First-principles data

When the (210) surface plane of CoB (space group No. 62) is calculated with PET-MAD, on structures that it relaxed and DFT didn't (remark: on (210), next to Co), the energy barrier for H₂(ads) dissociation from a machine learning force field (MLFF), with structures optimised by the same model is 0.17 eV and the MLIP transition-state energy for H₂ dissociation on MLIP-relaxed structures is -0.42 eV.